{"formula": "HfZrO4", "sg": "Pc", "case": "Si on Hf's site next to Ta on Hf's site, an ordered alloy, in its lowest form at each charge", "xc": "hybrid DFT (HSE06)", "remark": "not checked against measurements", "relaxation volume (charge +1, Fermi level at the valence band top) [Å³]": -2.2, "relaxation volume (charge +1, Fermi level at the conduction band bottom) [Å³]": -0.5, "slope of the formation energy with tensile biaxial strain in the (001) plane (charge +1, Fermi level at the valence band top) [meV/%]": -57, "slope of the formation energy with tensile strain under uniaxial stress along [100] (charge +1, Fermi level at the valence band top) [meV/%]": -96}
{"formula": "alpha-quartz SiO2", "case": "carbon on the oxygen site paired with carbon on the silicon site, ground-state configuration in each charge state", "xc": "DD-r2SCAN", "remark": "not checked against measurements", "relaxation volume (charge +2, Fermi level at the valence band top) [Å³]": -29.8, "relaxation volume (charge +2, Fermi level at the conduction band bottom) [Å³]": 11.5, "slope of the formation energy with tensile biaxial strain in the (001) plane (charge +2, Fermi level at the valence band top) [meV/%]": 221, "slope of the formation energy with tensile strain under uniaxial stress along [100] (charge +2, Fermi level at the valence band top, minimum over orientations) [meV/%]": 41, "slope of the formation energy with tensile strain under uniaxial stress along [100] (charge +2, Fermi level at the valence band top, maximum over orientations) [meV/%]": 168}
{"formula": "baddeleyite-type HfO2", "case": "niobium on the hafnium site paired with tin on the hafnium site, ground-state configuration in each charge state", "xc": "DFT (r2SCAN)", "remark": "not checked against measurements", "relaxation volume (charge -2, Fermi level at the valence band top) [Å³]": 14.0, "relaxation volume (charge -2, Fermi level at the conduction band bottom) [Å³]": 12.2}
{"formula": "4H-SiC", "sg": "P6_3mc, hexagonal", "case": "beryllium on the silicon site paired with beryllium on the silicon site, ground-state configuration in each charge state", "xc": "hybrid DFT (HSE06)", "remark": "not checked against measurements", "relaxation volume (charge -1, Fermi level at the valence band top) [Å³]": -0.2, "relaxation volume (charge -1, Fermi level at the conduction band bottom) [Å³]": -0.6, "slope of the formation energy with tensile biaxial strain in the (001) plane (charge -1, Fermi level at the valence band top) [meV/%]": 76, "slope of the formation energy with tensile strain under uniaxial stress along [100] (charge -1, Fermi level at the valence band top, minimum over orientations) [meV/%]": 14, "slope of the formation energy with tensile strain under uniaxial stress along [100] (charge -1, Fermi level at the valence band top, maximum over orientations) [meV/%]": 55}
{"formula": "wurtzite AlN", "sg": "P63mc", "case": "Be on Al's site next to Zr on Al's site, in its lowest form at each charge", "xc": "DFT (r2SCAN)", "remark": "not checked against measurements", "relaxation volume (charge +1, Fermi level at the valence band top) [Å³]": 6.8, "relaxation volume (charge +1, Fermi level at the conduction band bottom) [Å³]": 13.5, "slope of the formation energy with tensile biaxial strain in the (001) plane (charge +1, Fermi level at the valence band top) [meV/%]": -53, "slope of the formation energy with tensile strain under uniaxial stress along [100] (charge +1, Fermi level at the valence band top, minimum over orientations) [meV/%]": -21, "slope of the formation energy with tensile strain under uniaxial stress along [100] (charge +1, Fermi level at the valence band top, maximum over orientations) [meV/%]": -17}
{"formula": "α-Al2O3", "sg": "R-3c", "case": "Cl on O's site next to Ga on Al's site, in its lowest form at each charge", "xc": "DD-r2SCAN", "remark": "not checked against measurements", "relaxation volume (charge -1, Fermi level at the valence band top) [Å³]": 24.4, "relaxation volume (charge -1, Fermi level at the conduction band bottom) [Å³]": 16.4, "slope of the formation energy with tensile biaxial strain in the (001) plane (charge -1, Fermi level at the valence band top) [meV/%]": -856, "slope of the formation energy with tensile strain under uniaxial stress along [100] (charge -1, Fermi level at the valence band top, minimum over orientations) [meV/%]": -340, "slope of the formation energy with tensile strain under uniaxial stress along [100] (charge -1, Fermi level at the valence band top, maximum over orientations) [meV/%]": -263}